Computed values

MgAu6In [P-6m2, No. 187]
functional: DFT-HSE06
remark: doubtful
DOS within ~0.2 eV of EF: 0.282 states/eV per atom

HfTiMnNi [P4mm, No. 99]
functional: r²SCAN+rVV10
DOS within ~0.2 eV of EF: 0.654 states/eV per atom
average Fermi velocity: 3.485 10⁵ m/s

ScPdCu [I4mm]
functional: DFT-PBEsol
DOS within ~0.2 eV of EF: 0.614 states/eV per atom
average Fermi velocity: 4.013 10⁵ m/s
modulus of rigidity (Hill average): 36.57 GPa
VRH-averaged elastic modulus E: 100.2 GPa
second-order elastic constant C11: 143.2 GPa
second-order elastic constant C12: 129.2 GPa

CdNbCu4 [F-43m, No. 216]
functional: DFT-PBEsol
DOS within ~0.2 eV of EF: 0.905 states/eV per atom
modulus of rigidity (Hill average): 63.19 GPa
VRH-averaged elastic modulus E: 167.7 GPa
second-order elastic constant C11: 221.2 GPa
second-order elastic constant C12: 131.5 GPa
second-order elastic constant C44: 79.53 GPa